1. GaCsPo2 [C2/c, no. 15]: r2SCAN+rVV10 calculated band-gap energy 1.0 eV
2. MnRh3Sb4 [Pm]: r2SCAN+rVV10 largest site-resolved magnetic moment 3.65 μB, magnetization 0.00 T, absolute value of the spin polarization at EF 0.00 %, FM stabilisation energy against the most favourable competing order -36 meV per magnetic atom
3. Mn2C [Pnnm, no. 58]: r2SCAN+rVV10 crystallographic density Dx 6.47 g/cm³, E_coh per atom 4.98 eV atom⁻¹, D(EF) 0.447 per eV per atom
4. GaSc3N4 [Pmn21, no. 31]: r²SCAN calculated band-gap energy 0.5 eV